Calculated properties

We ran rev-vdW-DF2 on monoclinic TaW2Se6 in Cm and found that its mean atomic volume is 20.9 Å³/atom.

We ran SCAN+rVV10 on GaAlSe2 in I4/mcm (+1% biaxial strain in the (001) plane) and found that its mean atomic volume is 23.7 Å³/atom.